Calculated properties

HISS gives Si_2O≡Si dangling bond near the Si(001)/SiO2 interface (1.2 Å into the Si from interface 1, total charge 0, reaction: Si• + H2O → Si-OH + H) (remark: one path at one site in one model; the released atom ends up bonded, not free; an end point may not be fully relaxed; more than one step, with one saddle converged; the path dips below its start; not checked against measurements) a forward barrier height of 0.71 eV.